First-principles data

Task: estimate the rev-vdW-DF2 with HSE06 band edges result for a Pb-for-Al substitution (PbAl) in YAG (YAG) (at the 16a Wyckoff position, CN = 6 (O), d_avg = 1.92 Å, Δμ_i = 0 for all exchanged species, referenced to the pure elements) (remark: not checked against measurements).
Answer: formation energy (E_F = E_g/2) 7.41 eV and most stable charge state with the Fermi level at midgap 1 e

Task: estimate the rev-vdW-DF2 with HSE06 band edges result for Ga on Al's site in Al4Sb3As in P-43m (an ordered alloy, with the pure elements as reservoirs) (remark: not checked against measurements).
Answer: formation energy (E_F = E_g/2) 0.18 eV and most stable charge state with the Fermi level at midgap 0.00 e